{"compound": "K2SnCl6", "space_group": "P21/c", "system": "+1.6% biaxial strain in the (010) plane", "method": "r²SCAN", "CBM effective mass [m0]": 0.78}
{"compound": "MnSe2O6", "space_group": "P21/c", "system": "+3% uniaxial strain along [001]", "method": "LAK", "remark": "doubtful", "CBM effective mass [m0]": 1.14}
{"compound": "SnGe2SiO8", "space_group": "#44", "method": "PBE+D3(BJ)", "CBM effective mass [m0]": 0.25}
{"compound": "Zn2SnSiO6", "space_group": "R3", "system": "+3% biaxial strain in the (11-20) plane", "method": "LDA", "CBM effective mass [m0]": 0.24}
{"compound": "Al3P2As", "space_group": "Pmm2", "method": "GGA-PBEsol", "CBM effective mass [m0]": 0.30}
{"compound": "PbRb2O3", "space_group": "#63", "method": "GGA-PBE", "CBM effective mass [m0]": 0.44}
{"compound": "SnSiO4", "space_group": "#7", "system": "under biaxial strain of +2% in the (001) plane", "method": "GGA-PBEsol", "CBM effective mass [m0]": 0.62}
{"compound": "GeSi11", "space_group": "#146", "method": "GGA-PBEsol", "remark": "doubtful: the gap is so narrow that the bands may be inverted", "CBM effective mass [m0]": 0.27}
{"compound": "MoWSe3Te", "space_group": "#156", "system": "under biaxial strain of -3.6% in the (0001) plane", "method": "LDA", "CBM effective mass [m0]": 0.53}
{"compound": "AlGa2BN4", "space_group": "#8", "system": "under 3 GPa", "method": "rVV10", "CBM effective mass [m0]": 0.29}
{"compound": "GaB2P3", "space_group": "#119", "method": "LDA", "remark": "doubtful: the gap is so narrow that the bands may be inverted", "CBM effective mass [m0]": 0.33}
{"compound": "Ba2CaWO6", "space_group": "I4/m", "system": "-3% biaxial strain in the (110) plane", "method": "vdW-DF", "remark": "doubtful", "CBM effective mass [m0]": 0.91}
{"compound": "Ga4PAsSb2", "space_group": "#8", "method": "r2SCAN+rVV10", "remark": "doubtful", "CBM effective mass [m0]": 0.06}
{"compound": "Y2ScGaN4", "space_group": "R-3m", "method": "r²SCAN", "CBM effective mass [m0]": 0.35}
{"compound": "BiAlSr2O6", "space_group": "#225", "system": "under 6 GPa", "method": "r²SCAN", "CBM effective mass [m0]": 0.24}
{"compound": "Ga3InSe3S", "space_group": "#156", "system": "under biaxial strain of +2.4% in the (0001) plane", "method": "PBE+D3(BJ)", "CBM effective mass [m0]": 0.08}
{"compound": "SnPbO2", "space_group": "#99", "system": "uniaxial strain ∥ [001]: +1%", "method": "GLLB-SC", "CBM effective mass [m0]": 0.31}
{"compound": "Al2GaScN4", "space_group": "#6", "system": "(010) biaxial strain, ε_∥ = +4.5%, ε_⊥ = 0", "method": "r²SCAN", "CBM effective mass [m0]": 0.30}
{"compound": "melilite-type MgBa2Ge2O7", "method": "GGA-PBEsol", "CBM effective mass [m0]": 0.40}
{"compound": "Al2GaInO6", "space_group": "#164", "method": "WC", "CBM effective mass [m0]": 0.28}
{"compound": "Mg3SeTe2", "space_group": "#44", "method": "GGA-PBEsol", "CBM effective mass [m0]": 0.17}
{"compound": "MgCd2S3", "space_group": "#156", "method": "r²SCAN", "CBM effective mass [m0]": 0.19}
{"compound": "AlB3N3P", "space_group": "Imm2", "system": "at 1.5 GPa", "method": "rev-vdW-DF2", "CBM effective mass [m0]": 0.55}
{"compound": "TiSi4C5", "space_group": "#119", "method": "GFN1-xTB (tight binding)", "CBM effective mass [m0]": 5.54}
{"compound": "SnSi3", "space_group": "#115", "method": "GGA-PBE", "remark": "doubtful: the gap is so narrow that the bands may be inverted", "CBM effective mass [m0]": 0.26}
{"compound": "Pb2YTaF12", "space_group": "C222", "method": "BLYP", "remark": "doubtful", "CBM effective mass [m0]": 4.87}
{"compound": "cubic strontium stannate", "space_group": "#221", "method": "GGA-PBE", "CBM effective mass [m0]": 0.21}
{"compound": "PbCs2Se3", "space_group": "#12", "method": "MS2", "remark": "doubtful", "CBM effective mass [m0]": 1.81}
{"compound": "Cs3Cl2Br", "space_group": "P-6m2", "method": "GGA-PBE", "CBM effective mass [m0]": 0.42}
{"compound": "Cs2SnI6 (cesium hexaiodostannate(IV))", "space_group": "#225", "system": "-2.25% [111] uniaxial strain, lateral dimensions fixed", "method": "TPSS", "CBM effective mass [m0]": 0.25}
{"compound": "ZnBa2S3", "space_group": "#62", "system": "under biaxial strain of -1% in the (001) plane", "method": "WC", "CBM effective mass [m0]": 0.52}
{"compound": "BVO4", "space_group": "#82", "system": "under 4 GPa", "method": "r²SCAN", "CBM effective mass [m0]": 2.98}